AgMoO2(PO4) (space group P21/c), Ag vacancy, site 4e at 0.08 0.21 0.13; r²SCAN with HSE06 band edges (remark: further charges may be stable); number of unpaired spins in charge state 0: 1; number of unpaired spins in charge state -1: 0.00
cubic Zn₈TeSe₇ (space group F-43m), F substituting for Te, in the growth that favours it most; r²SCAN with HSE06 band edges; formation energy in the +1 charge state with the Fermi level at the valence band maximum: -0.20 eV; formation energy in the -1 charge state with the Fermi level at the valence band maximum: 3.31 eV
o-hafnia (space group Pca2₁), Sc-Al pair (Sc_Hf–Al_Hf); r²SCAN (remark: the host may rearrange around Al_Hf–Sc_Hf(0)); association energy for Al_Hf⁰ + Sc_Hf⁰ ⇌ (Al_Hf-Sc_Hf)⁰ (isolated defects minus complex): 0.85 eV
3R-silver aluminate, Al interstitial; r²SCAN with HSE06 band edges (remark: further charges may be stable); zero-phonon line for electron capture in charge state +2: 1.65 eV; lattice relaxation energy for electron capture by the +2 charge state: 0.46 eV; average phonon energy ⟨ħω⟩ for electron trapping at a defect of charge +2: 49 meV; classical nonradiative multiphonon (NMP) barrier for electron capture in charge state +2: 0.78 eV; PL peak position for radiative electron capture by the +2 charge state: 1.20 eV; emission bandwidth at 300 K for electron capture by a center of charge +2: 0.41 eV